La₈Sc₈SbAsSe₁₂S₈Br₂(100) surface in P1 / r2SCAN / γ_surf: 0.66 J m-2
Fe3Al4N5 in C222, (150) surface / r2SCAN / γ_surf: 2.15 J m-2
Ca₂₇PdC₂₇Se₈(112̄1) surface in P6̄m2 / r2SCAN (remark: may be polar) / γ_surf: 0.88 J m-2
W-Pt compound WPt₂ in Cmcm, (001) facet / r2SCAN / γ_surf: 2.12 J m-2
BaCaGeO4 in Pnma, (121) surface / r2SCAN+rVV10 (remark: perhaps lowered by a distortion) / γ_surf: 1.01 J m-2
barium magnesium fluoride BaMgF₄ in Cmc2₁, (010) facet / r2SCAN+rVV10 / γ_surf: 0.48 J m-2
Sc-W-Os compound ScWOs in Imma, (103) facet / r2SCAN / γ_surf: 2.70 J m-2
titanium aluminum nitride Ti₃AlN in Cmcm, (130) facet / r2SCAN / γ_surf: 2.08 J m-2
copper zinc gallium telluride CuZn₂GaTe₄ in I4̄2m, (102) facet / r2SCAN / γ_surf: 0.36 J m-2
potassium bismuth indium sulfide K₂BiInS₄ in P2/c, (010) facet / r2SCAN+rVV10 / γ_surf: 0.45 J m-2
calcium lanthanum sulfide CaLa₂S₄ in I4̄2d, (100) facet, alternative termination / r2SCAN (remark: may be polar) / γ_surf: 1.00 J m-2
Y₂Zn₄HfO₄S₅(201) surface in P4̄m2 / r2SCAN (remark: may be polar) / γ_surf: 0.98 J m-2
Mn3Ga in I4/mmm, (111) surface / r2SCAN / γ_surf: 1.58 J m-2
orthorhombic WO2 in Pnma, (111) surface / r2SCAN / γ_surf: 1.46 J m-2
Ruddlesden–Popper Sr₃Ir₂O₇(100) surface in C2/c / r2SCAN / γ_surf: 0.64 J m-2
Sc-Hf-Ta-Os compound Sc₂HfTaOs₄ in R3̄m, (0001) facet / r2SCAN / γ_surf: 3.03 J m-2